MoBe2 (Fd-3m, No. 227); PBEsol; phonon-limited resistivity at 300 K along the best direction 18.03 μΩ cm; ratio of the highest to the lowest resistivity by direction 1.00; phonon-limited resistivity at 77 K by Ziman's formula 1.28 μΩ cm; rise of the phonon-limited resistivity with temperature at 300 K 0.449 % per K; Drude lifetime of the electrons at 300 K 25.7 fs; plasma energy in PBEsol 3.25 eV
Sc2Ta3Ge4 (Pnma, No. 62); PBEsol; phonon-limited resistivity at 300 K along the best direction 64.39 μΩ cm; ratio of the highest to the lowest resistivity by direction 1.49; phonon-limited resistivity at 77 K by Ziman's formula 10.53 μΩ cm; rise of the phonon-limited resistivity with temperature at 300 K 0.369 % per K; Drude lifetime of the electrons at 300 K 17.6 fs; plasma energy in PBEsol 1.93 eV